Crystal, Symmetry, Functional, Exfoliation energy per unit area [meV/Å^2]
Br1 Ga1 S1, P3m1, r2SCAN+rVV10, 14.8
LiHS·H2O, Cmc2_1, optB86b-vdW, 14.1
Cl3 O1 Tl2, P-3m1, vdW-DF3-opt2, 13.2